1. molecular O2 at an interstitial site in a-In2O3, mean over sites beside voids: HSE06 hybrid DFT (remark: a learned potential made the glass; not checked against measurements, and a related check on crystals missed) effective correlation energy U 0.21 eV
2. N DB with three Al back bonds near the Al2O3/(0001) Al0.25Ga0.75N interface, 1.3 Å into the Al0.25Ga0.75N from interface 2, the N face, (000-1), of Al0.25Ga0.75N against Al2O3: r2SCAN meta-GGA (remark: one site in one model; the same calculation in HSE06 failed its lab check on Si and SiC) effective correlation energy U (charge 0) 0.83 eV
3. O vacancy near the interface of SiO2 on polar GaN surfaces, 4.1 Å into the amorphous SiO2 from interface 2, the N face, (000-1), of GaN against SiO2, at a site bonded to 2 Si: HSE06 hybrid DFT (remark: one site in one model; this method missed its lab check) effective correlation energy U (charge +1) -0.29 eV
4. near-interface H interstitial at Al2O3 on GaN(0001), 5.1 Å into the amorphous Al2O3 from interface 1, the Ga face, (0001), of GaN against Al2O3, bonded to 1 O at charge +1, bonded to 1 Al at charge -1: HSE06 hybrid DFT (remark: one site in one model; includes a wider rearrangement of the stack; the H stays a proton, with its electrons on the stack's own atoms; this method missed its lab check) effective correlation energy U (charge 0) -3.80 eV
5. interstitial-type O defect near the boundary of non-crystalline Al2O3 on non-crystalline InGa3Zn2O8, 1.6 Å into the amorphous InGa3Zn2O8 from interface 2, bonded to 1 O at charge +2, bonded to 2 Ga + 1 Zn at charge -2: r2SCAN meta-GGA (remark: one site in one model; includes a wider rearrangement of the stack; not converged with the cell's size; the same calculation in HSE06 missed its lab check) effective correlation energy U (charge +1) 0.34 eV
6. O interstitial in amorphous InGaZnO4, at a site where it rests at charge 0 as a peroxide ion, with O bonded to Zn at 1.97 Å, Zn at 2.02 Å, In at 2.52 Å, and O bonded to Ga at 1.92 Å, In at 2.23 Å: r2SCAN meta-GGA (remark: a learned potential made the glass; not checked against measurements, and a related check on crystals missed; a single hole may be bound too weakly; one site in one model; a lower form of another sort isn't counted) effective correlation energy U -0.55 eV
7. substitutional N on the O site in amorphous In-Zn-O (In:Zn = 1:3), at an O site originally bonded to Zn at 1.92 Å, Zn at 1.96 Å, Zn at 1.99 Å, Zn at 2.02 Å: DD-PBE0 (remark: a learned potential made the glass; not checked against measurements, and a related check on crystals missed; a single hole may be bound too weakly; one site in one model) effective correlation energy U -0.21 eV
8. undercoordinated C atom substituting for Si in the topmost layer and bonded only to three C near the boundary between SiO2 and the polar faces of 4H-SiC (model 4), 1.1 Å into the 4H-SiC from interface 1, the Si face, (0001), of 4H-SiC against SiO2: HISS (remark: one site in one model; the same calculation in HSE06 failed its lab check) effective correlation energy U (charge 0) 2.29 eV